Simulation summary

Compound, System, Method, Remark, out-of-plane IR intensity per cell [km/mol]
Q³ α-cristobalite SiO2(101) surface (4.9 SiOH nm⁻²), "band of the O-H stretch of hydrogen-bonded OH bonded to Si (the higher in wavenumber of 2 such; one mode per cell) at the reacting site after the step Sn-O-H* + HfCl4 → Sn-O-HfCl3* + HCl (earlier: SnCl4 binds at O-H and loses Cl as HCl, then H2O replaces the grafted group's Cl with OH, releasing HCl (three times)), 1.6 nm² cell", rev-vdW-DF2, not checked against measurements; the product may have lower forms, 88